single Cu adatom at an Bi-substituted A-type step of Cu(111), with every second edge atom replaced by Bi / transition-state theory on RPBE with r2SCAN+rVV10's prefactor (remark: the same calculation in r2SCAN+rVV10 missed its lab check on barriers; the adatom is metastable, as it's lower once it enters or rearranges the surface; the added element's arrangement is assumed) / edge-diffusion jump rate per path along the base of the step at 25 °C 1e+09 s⁻¹ / edge-diffusion jump rate per path along the base of the step at 100 °C 5.2e+09 s⁻¹ / edge-diffusion jump rate per path along the base of the step at 250 °C 3.2e+10 s⁻¹ / edge-diffusion jump rate per path along the base of the step at 400 °C 9e+10 s⁻¹
isolated Cu atom adsorbed at the B-type ledge of Rh(111) (triangular microfacet geometry) / transition-state theory on r2SCAN+rVV10 with PBEsol's prefactor (remark: this method missed its lab check on barriers; the slab's magnetism may be an artefact) / edge-diffusion jump rate per path along the base of the step at 25 °C 16000 s⁻¹ / edge-diffusion jump rate per path along the base of the step at 100 °C 700000 s⁻¹ / edge-diffusion jump rate per path along the base of the step at 250 °C 5.2e+07 s⁻¹ / edge-diffusion jump rate per path along the base of the step at 400 °C 5.7e+08 s⁻¹